DFT results

formula & space group & case & theory & remark & result & experimental value \\
\hline
foordite (tin niobate) & - & gap: HSE06, wavelength: 589, thickness: 500 & an independent-particle absorption spectrum (r2SCAN, shifted to HSE06's gap) & - & calculated height of the onset of absorption above the band gap 0.13 eV; refractive index at 589 nm 2.60; birefringence at 589 nm 0.321 & - \\
pyrite-type rhodium diselenide & Pa$\bar{3}$ & (201) surface plane & DFT (r2SCAN) & - & surface energy 0.55 J/m² & - \\
Cd2ZnTe2Se & I-4m2 & - & hybrid DFT (HSE06) & - & calculated band gap 1.54 eV & - \\
La$_4$S$_3$ & I$\bar{4}$3d & - & DFT (r2SCAN) & - & density 6.28 g/cm³; energy above competing phases 193 meV/atom; cohesive energy 5.40 eV/atom; states at Fermi level 0.24 per eV per atom & - \\
Co$_2$Te$_3$O$_8$ & C2/c & element: Co & PBEsol+U+V (U and V by linear response) & - & largest moment of an atom by PBEsol+U+V 2.59 μB & - \\
La4MnOS6 & P63mc & - & DFT (r2SCAN) & - & largest atomic moment 4.25 μB; magnetisation 0.00 T; lead of parallel spins over the best other order -29 meV per magnetic atom & - \\
Sr2AlNbO6 & Fm-3m & - & r2SCAN0 & - & calculated least direct gap 5.73 eV; calculated band gap with spin-orbit coupling 5.69 eV; density 5.61 g/cm³; energy above competing phases -51 meV/atom & - \\
BaZr$_6$O$_{13}$ & P$\bar{1}$ & - & r2SCANh, of the electrons alone, at long wavelengths & - & birefringence 0.068; refractive index 2.018 & - \\
Pd$_2$ZrIn & Fm$\bar{3}$m & (211) surface plane & DFT (r2SCAN) & - & surface energy 1.62 J/m² & - \\
LuAl3C3 & P63/mmc & (20-21) surface & DFT (r2SCAN) & may be polar & surface energy 2.08 J/m² & - \\
CuSiPS & R3m & - & DFT (r2SCAN) & - & electron-phonon coupling λ with 0.1 holes per atom in r2SCAN 0.14; logarithmic mean energy of the phonons that couple with 0.1 holes per atom in r2SCAN 17.5 meV; superconducting temperature by anisotropic theory with 0.1 holes per atom in r2SCAN 0.0 K; superconducting temperature with 0.1 holes per atom in r2SCAN 0.0 K & - \\
CuHgAuSiS$_4$ & I$\bar{4}$ & - & DFT (r2SCAN) & - & net moment 0.00 μB per atom & - \\
Sc$_3$Hf$_4$N$_8$ & C2/m & - & DFT (r2SCAN) & - & resistivity at 300 K 21.6 μΩ cm & - \\
SrMg$_5$Bi$_4$ & P$\bar{3}$m1 & (10$\bar{1}$2) surface plane & r2SCAN+rVV10 & - & surface energy 0.48 J/m² & - \\
SnTe$_5$ & P2/m & (010) surface plane & r2SCAN+rVV10 & - & surface energy 0.40 J/m² & - \\
MnAu$_2$ & I4/mmm & (112) surface plane & DFT (r2SCAN) & - & surface energy 1.22 J/m² & - \\
P2TeSe2 & C2/m & (10-1) surface & r2SCAN+rVV10 & - & surface energy 0.28 J/m² & - \\
Y$_3$U$_2$Ru$_4$ & C2/m & - & DFT (r2SCAN) & - & largest atomic moment 1.04 μB; magnetisation 0.00 T; size of the spin polarisation at Fermi level 0.00 %; lead of parallel spins over the best other order -10 meV per magnetic atom & - \\
Gd2Cu2As3O & P21/m & (013) surface & DFT (r2SCAN) & - & surface energy 0.96 J/m² & - \\
LaRhGa4 & Cmcm & - & r2SCAN with the coupling to phonons & - & Sommerfeld coefficient γ in r2SCAN, with any correction for spin-orbit coupling 6.04 mJ/(mol K²) & - \\
Sc$_6$CAs$_2$ & P2$_1$/c & - & DFT (r2SCAN) & - & volume 19.5 Å³ per atom & - \\
TiGeO$_4$ & Cmmm & - & r2SCAN+rVV10 & - & density 5.19 g/cm³; energy above competing phases 12 meV/atom; cohesive energy 6.00 eV/atom & - \\
Rh2Pt5 & C2/m & - & DFT (r2SCAN) & - & bulk modulus 250 GPa & - \\
wurtsalt ZnZrN$_2$ & - & - & Boltzmann equation in r2SCAN & - & share of the lattice thermal conductivity that is tunnelling between modes at 300 K by the Boltzmann equation in r2SCAN 3.02 %; ratio of the best direction's lattice thermal conductivity to the worst's at 300 K by the Boltzmann equation in r2SCAN 1.12; lattice thermal conductivity in its worst direction at 300 K by the Boltzmann equation in r2SCAN 7.34 W/(m K); mean width of the phonons, as a share of their frequency, at 300 K by the Boltzmann equation in r2SCAN 3.41 %; mean lattice thermal conductivity in r2SCAN at 300 K 7.94 W/(m K) & - \\
Fe5Co24 & I-43m & (110) surface & DFT (r2SCAN) & - & work function 4.60 eV & - \\
HgCd$_2$Te$_3$ & Cc & - & AMSET without the carriers' screening of phonons (r2SCAN's bands fitted to HSE06's, with spin-orbit coupling) & - & share of polar phonons in the pure crystal's scattering of holes at 300 K 95 %; ratio of the best axis's peak power factor with holes at 300 K by AMSET to the worst axis's at that doping 1.1; peak power factor with holes at 300 K by AMSET along the best axis 7.6 μW/(cm K²); conductivity with 10¹⁹ holes per cm³ at 300 K by AMSET 66 S/cm; mobility with 10¹⁹ holes per cm³ at 300 K by AMSET 41 cm²/(V s) & - \\
Zr$_2$P$_3$S & P4mm & - & DFT (r2SCAN) & - & shear modulus 76 GPa; Young's modulus 191 GPa & - \\
Nb2Se & P4/nmm & - & r2SCAN+rVV10 & - & density 7.71 g/cm³; energy above competing phases 7 meV/atom; cohesive energy 6.04 eV/atom; states at Fermi level 0.61 per eV per atom & - \\
TiAs & P63/mmc & - & DFT (r2SCAN) & - & energy of formation -1.06 eV per atom & - \\
Ca2NiSi & R3m & - & DFT (r2SCAN) & - & shear modulus 14 GPa; Young's modulus 38 GPa & - \\
T′-La2CuO4 & I4/mmm & - & DFT (r2SCAN) & - & density 6.64 g/cm³; energy above competing phases -6 meV/atom; states at Fermi level 0.11 per eV per atom & La2CuO4 (Cmce): density 7.03 g/cm³ (single crystal, annealed in N2) \\
Ba$_3$Pd$_2$Hg$_3$ & Cmcm & - & DFT (r2SCAN) & - & shear modulus 12 GPa; Young's modulus 32 GPa & - \\